DFT results

formula & system & theory & remark & energy required to break the bond at T = 0 K [eV] \\
\hline
reaction BCl$_2$(O$_2$CH)(g) → BCl$_2$(g) + O$_2$CH(g) & - & ωB97M-V//ωB97X-D3(BJ) & not checked against measurements & 5.71 \\
gas-phase dissociation PhNMe2 → C8H10N (SMILES [CH2]N(C)c1ccccc1) + H & parent molecule: N,N-dimethylaniline & ωB97M-V//ωB97X-D3(BJ) & not checked against measurements & 3.81 \\